Computed values

With r2SCAN+U, we obtain for KNi(SeO4)2 (P-1) a cell volume per atom of 14.2 Å³ per atom.

Calculations on Ca2YScS4 (P2/m) with DFT-r2SCAN yield a cell volume per atom of 21.0 Å³ per atom.

Calculations on ScZrGa3 (Cmcm) with DFT-r2SCAN yield a cell volume per atom of 18.2 Å³ per atom.

With DFT-r2SCAN, we obtain for Hf2Mg3N6Nb (C2/m, No. 12) a cell volume per atom of 10.9 Å³ per atom.

With r2SCAN+rVV10, we obtain for Br4RbTl2 (P2/m, No. 10) a cell volume per atom of 42.0 Å³ per atom.

Calculations on AlGaS3 (C2/m, No. 12) with r2SCAN+rVV10 yield a cell volume per atom of 21.2 Å³ per atom.

With DFT-r2SCAN, we obtain for H8LaPu2 (Immm, No. 71) a cell volume per atom of 10.9 Å³ per atom.

With DFT-r2SCAN, we obtain for Ge2Li3Pt2 (R-3m, No. 166) a cell volume per atom of 14.9 Å³ per atom.

Calculations on Ir3S8 (R-3, No. 148) with DFT-r2SCAN yield a cell volume per atom of 16.7 Å³ per atom.

With r2SCAN+U, we obtain for FeIn2Na3O6 (C2/m, No. 12) a cell volume per atom of 11.8 Å³ per atom.

Calculations on ClIrSe (P3m1, No. 156) with r2SCAN+rVV10 yield a cell volume per atom of 21.1 Å³ per atom.

With DFT-r2SCAN, we obtain for Cu2NdO2TbTe2 (P4mm, No. 99) a cell volume per atom of 19.3 Å³ per atom.

With DFT-r2SCAN, we obtain for RbNaIn4 (P6/mmm) a cell volume per atom of 32.2 Å³ per atom.

Calculations on C8H11CdN9O10 (P-1, No. 2) with r2SCAN+rVV10 yield a cell volume per atom of 9.0 Å³ per atom.

Calculations on Cl2NbSSe (P-1, No. 2) with r2SCAN+rVV10 yield a cell volume per atom of 23.1 Å³ per atom.

Calculations on Ni3Y4Zn (Pmm2, No. 25) with DFT-r2SCAN yield a cell volume per atom of 20.8 Å³ per atom.